Calculated properties

crystal	space group	system	theory	remark	result
an extra Al atom in amorphous Ti42C17N41	-	relaxed from the largest voids, mean over sites	PBEsol on r2SCAN geometries	the same calculation in r2SCAN missed its lab check; a learned potential made the glass; some hops end in hardly any well; single hops understate the barrier to diffusion	saddle-point solution energy of the lowest-barrier hop vs. bulk Al 0.17 eV
hydroxylated monoclinic HfO2(001), with 7.6 bridging OH per nm²	-	C atom (in C4HF6; bonded to H, F and 2 C) of reacted hexafluorobutadiene (turned into C4HF6 (with H from the slab, on Hf and O)), coverage 0.95 per nm²	r2SCAN ΔSCF on r2SCAN+rVV10 geometries	not checked against measurements; other products may be lower	C 1s binding energy shift with respect to C bonded to 2 C and F in the free C$_{4}$F$_{6}$ molecule -1.22 eV; initial-state part of the C 1s shift (relative to C bonded to 2 C and F in gaseous C4F6) 0.01 eV; final-state (screening) part of the C 1s shift (relative to C bonded to 2 C and F in gaseous C4F6) -1.23 eV
corundum (Al$_{2}$O$_{3}$)	-	Zn–H complex (Zn$_{Al}$–H$_{i}$), charge -1, spin 1/2, about C3 symmetry, nucleus: O with 4 Al at 1.88 to 1.99 Å and 1 H at 2.04 Å, 2.04 Å from the atom with the most spin, mean of 3 alike	hybrid DFT (HSE06)	this charge is never the stable one	integrated p spin density inside the atomic PAW sphere 0.041 electrons
InP	No. 216	substitutional Se on the P site at the P-core 90° Shockley partial, Burgers vector 1/6⟨112⟩, line along ⟨110⟩, glide plane (111), core structure: glide set, with the double-period reconstruction, one defect per 16.7 Å of line	HSE06 on r2SCAN geometries	the same calculation in r2SCAN missed its lab check in Si; includes the potential of a charged line, which depends on the cell	dislocation binding energy for a Fermi level 0.55 eV above the valence band maximum, positive if attractive -0.15 eV; dislocation binding energy for a Fermi level 1.35 eV above the valence band maximum, positive if attractive 0.97 eV
isolated N$_{2}$ molecule on a perfect, unsupported InSe monolayer	-	-	HSE06-D3(BJ) on r2SCAN+rVV10 geometries	r2SCAN+rVV10 missed its lab check on the few such cases measured	adsorption energy E$_{ads}$ in the physisorbed state (negative when bound) -0.123 eV; E(in-pore minimum) − E(sheet) − E(free gas) 2.61 eV
H-passivated Ge(001)-(2×1)	-	neutral In atom on Ge's site, periodic surface cell, 1.28 nm²	HSE06-D3(BJ)//r2SCAN+rVV10	r2SCAN+rVV10 missed its lab check	segregation energy from layer 9 to layer 6, negative if favorable 0.00 eV; segregation energy from the ninth atomic layer to the top atomic layer, with that site's H released to the gas as ½ H$_{2}$, negative if favourable -0.33 eV
transition state of the gas-phase protolysis SiH(CH3)3 + CH3C(O)OH → Si(CH3)3(OC(CH3)(O)) + H2	-	on the singlet surface	ωB97X-D3(BJ)	-	length of the forming H–H bond 0.94 Å; MBO(H–H) for the bond being formed 0.50
breaking of the Si-N bond of the SiN_x model cluster Si(NH$_{2}$)$_{2}$(OH)-NH$_{2}$ by the H$_{3}$PO$_{4}$/H$_{3}$O⁺ pair in water	-	1 M pre-complexed etchant, +3 explicit H2O, associative route	ωB97M-V/SMD//B3LYP-D4	this method missed its lab check	ΔG(INT4) vs. separated reactants (adduct, 25 °C) -141.0 kJ/mol; G$_{rel}$ of the 5th TS (Si-N bond scission, T = 25 °C, referenced to separated reactants) -101.0 kJ/mol; G(product complex) − G(separated reactants) at 25 °C -178.5 kJ/mol
Al$_{3}$YN$_{4}$	No. 8	substitutional Pd impurity at the Al site (Pd$_{Al}$), alloy with ordered site occupancy, 2a crystallographic site with 4 adjacent nitrogen atoms, 1.95 Å away on average	hybrid DFT (HSE06)	a further charge may be stable	highest stable charge state 3 e; lowest stable net charge -3 e
amorphous SiOₓ with x = 1.5 (modelled as Si44O66)	-	one HF molecule, at one cell's lowest site, centred 2.74 Å from the nearest atom of the undisturbed glass, closest contact H to O 1.75 Å	r2SCAN on r2SCAN+rVV10 geometries	not checked against measurements; the glass is a bond-switching model	gas insertion energy E$_{ins}$ (w.r.t. the free gas, negative for binding) -0.45 eV
gaseous NF	-	name: nitrogen monofluoride	binary-encounter-Bethe (BEB) theory on G0W0 levels//ωB97X-D3(BJ)	this method missed its lab check	peak total electron-impact ionisation cross-section 2.82 Å²
initially clean Cu(100) surface with Cl at a coverage of 1.0 × 10¹⁴ cm⁻²	-	recoil ejection of Cu from the surface, 0 K, 1.01 nm² cell, one trajectory: Cu kicked outward along the normal with 5.337 eV, 8 Cu-Cu and 1 Cu-Cl bonds to the surface, 1.67 Å below the topmost atom	r2SCAN molecular dynamics	-	site-projected magnetic moment of the Cu (atomic spheres) at 143.52 fs 0.24 Bohr magnetons; site-projected magnetic moment of the Cu (atomic spheres) at 188.17 fs 0.28 Bohr magnetons
gas-phase protonolysis Al(CH$_{3}$CH(CH$_{3}$)O)(CH$_{3}$)F + HF → Al(CH$_{3}$CH(CH$_{3}$)O)F$_{2}$ + CH$_{4}$	-	-	transition-state theory with Eckart tunneling on r2SCAN-D4//ωB97X-D3(BJ)	the same calculation in ωB97M-V missed its lab check on rates; overstated, as the saddle lies below the reactants	log10 of the high-pressure-limit rate constant (cm³ molecule⁻¹ s⁻¹) at 100 °C -9.5; log10 of the high-pressure-limit rate constant (cm³ molecule⁻¹ s⁻¹) at 200 °C -10.0; log10 of the high-pressure-limit rate constant (cm³ molecule⁻¹ s⁻¹) at 300 °C -10.5; log10 of the high-pressure-limit rate constant (cm³ molecule⁻¹ s⁻¹) at 400 °C -10.8
TiB$_{2}$	No. 191	interstitial C diffusion, along the fastest diffusion direction, in the (001) plane	r2SCAN+rVV10 + harmonic transition-state theory on rescaled r2SCAN geometries and vibrations	not checked against measurements; one hop wasn't confirmed by a DFT saddle, so a barrier may be higher; most of the impurity would be trapped at vacancies, so a measured diffusivity would be lower; reaching this path from the most stable site may cost more	log₁₀ D (D in m²/s) at 100 °C -8.8; log₁₀ D (D in m²/s) at 400 °C -8.3; log₁₀ D (D in m²/s) at 800 °C -8.1; diffusion E$_{a}$ (local Arrhenius slope, 400 °C) 0.08 eV; log₁₀[D₀/(m² s⁻¹)] at 400 °C -7.7
amorphous InGaO_x (In/Ga = 2/1)	-	non-defective	LAK on r2SCAN geometries	such values missed their lab check, which had only other elements; a learned potential made the glass	ensemble average of the mean ¹¹⁵In C_Q magnitude over 8 quenched structures 202 MHz; mean ¹¹⁵In NQCC magnitude (C_Q, lowest of 8 quenched configurations) 188 MHz; ¹¹⁵In NMR quadrupolar coupling C_Q (mean absolute value, maximum over 8 melt-quench models) 215 MHz; 1σ sample-to-sample spread in the mean absolute ¹¹⁵In quadrupolar coupling constant C_Q across 8 quenched samples 10 MHz
InSb (F-43m) with Ca replacing 3.12% of the In atoms (4.5×10²⁰ cm⁻³)	-	without spin-orbit coupling, r2SCAN+rVV10 cell size and shape kept as before doping, periodically spaced neutral dopants	TASK on r2SCAN geometries	the same calculation in HSE06 missed its lab check	rigid-band blue shift of the absorption edge of the undoped host at the same hole density 0.407 eV; hole optical mass from rigid-band filling of the pure host to the same carrier concentration 0.362 m_0; unscreened Drude plasma frequency of the pure host with equivalent rigid-band hole doping 1.31 eV
the aqueous cleavage of the Ta-O bond of TaO(OH)2-OTaO(OH)2 (a cluster model of Ta2O5) by NH3	-	3 further explicit waters, etchant at 1 mol/L, a path on which the metal first binds the new group	ωB97M-V/SMD//B3LYP-D4	this method missed its lab check; the metal has fewer neighbors than in many solids, so may react far more easily than its film; the metal may hold too few waters; ωB97M-V's barriers on metals are below measured ones; forms with a further bridge, which can be much lower, were left out	gas-phase electronic energy component of the Gibbs free energy of activation at 25 °C 118.1 kJ/mol; continuum solvation contribution to ΔG‡ at 25 °C -56.4 kJ/mol; ΔZPVE term in ΔG‡ (25 °C) 3.9 kJ/mol; thermal enthalpy contribution to the Gibbs free energy of activation at 25 °C -3.8 kJ/mol
Co	No. 194	suspended (0001)-oriented film, 0.79 nm in thickness,, 4-atomic-layer slab, ordered H adsorption on the top side at a coverage of 9.6 × 10¹⁴ atoms/cm², conduction along [11$\bar{2}$0] at 300 K	r2SCAN on rescaled PBEsol geometries	not checked against measurements	Sharvin conductance per unit width 7.59 G₀/nm; ballistic conductance per unit area 0.736 ×10¹⁵ S/m²; area-normalized ballistic conductance relative to bulk 0.693; ratio of electrical conductivity to that of the bulk for a common constant relaxation time 0.640; relative contribution of the majority spin channel to the total ballistic conductance 52 %
Al$_{2}$Cu	No. 140	random distribution of Ir on the Cu sublattice, 9% of Cu sites, equivalent to 2.9 per 100 total lattice sites	DFT-PBEsol	-	DOS at E$_{F}$ 0.34 states/(eV atom)
Fe	Im-3m	in shear on (112) along [11-1], other stresses relaxed	DFT (r2SCAN)	functionals differ widely for this metal; past the first instability in PBEsol	shear stress based on instantaneous area at a shear strain γ of 24.5% 11.6 GPa; shear stress based on instantaneous area at a shear strain γ of 28% 12.2 GPa; shear stress based on instantaneous area at a shear strain γ of 31.5% 12.7 GPa; shear stress based on instantaneous area at a shear strain γ of 35% 12.7 GPa; shear stress based on instantaneous area at a shear strain γ of 38.5% 12.4 GPa
bixbyite In$_{2}$O$_{3}$	-	substitutional B impurity at the In site (B$_{In}$), C2-symmetry In site, charge +3, N↑ − N↓ = 1, off-centre B, free carriers not scattering phonons, 1e20 cm⁻³ defects	HSE06 (partly with r2SCAN force constants) + T-matrix and Boltzmann transport	the same calculation in r2SCAN missed its lab check on dopants that give free carriers; the defect's scattering is probably a little low; leaves out scattering by the defect's spin or reorientation	avg. phonon-defect relaxation rate 1/τ$_{def}$ (f = 0.5 THz) 0.15 ns⁻¹; avg. phonon-defect relaxation rate 1/τ$_{def}$ (f = 1 THz) 2.5 ns⁻¹; avg. phonon-defect relaxation rate 1/τ$_{def}$ (f = 1.5 THz) 14 ns⁻¹; avg. phonon-defect relaxation rate 1/τ$_{def}$ (f = 2 THz) 51 ns⁻¹; avg. phonon-defect relaxation rate 1/τ$_{def}$ (f = 3 THz) 150 ns⁻¹; avg. phonon-defect relaxation rate 1/τ$_{def}$ (f = 4 THz) 130 ns⁻¹
3C-SiC (space group F-43m) doped with 3.0×10²¹ cm⁻³ Be occupying 6.25% of the Si sites	-	without spin-orbit coupling, r2SCAN cell size and shape kept as before doping, periodically spaced neutral dopants, local point group -43m	HSE06 on r2SCAN geometries	not checked against measurements; another form is close in energy, and other methods may prefer it; unreliable, as the coarse k-mesh may polarize the carriers falsely; its carriers are neither clearly free nor bound	CBM spin splitting (minority − majority) 0.015 eV
otherwise H-terminated Ge(001)-2×1	-	band of the symmetric Ge-H stretch of GeH3 bonded to Ge (2 modes per cell) at the reacting site after the step Ge2H6(g) → GeH3* + GeH3* (at the two atoms of one dimer (bare Ge and bare Ge)), supercell cross-section 2.6 nm²	DFT-PBEsol	the product may have lower forms	intensity-weighted ⟨ν̃_harm⟩ 2055 cm^-1
two-layer MoSSe stack with atomic planes S, Mo, Se, Se, Mo, S from bottom to top, under interlayer sliding from AbA BcB into AbA CaC stacking	-	at 4 GPa vertical pressure, sites listed from the bottom up, capitals for anions	rev-vdW-DF2	not checked against measurements	lattice constant (fixed at the monolayer value) 3.228 Å; change in the electrostatic potential rise from the vacuum below to the vacuum above 159.2 mV; 2D ferroelectric polarization (half the magnitude of the out-of-plane dipole change per area on switching) 0.705 pC/m; monolayer C$_{11}$^2D 126.2 N/m; monolayer C$_{12}$^2D 28.2 N/m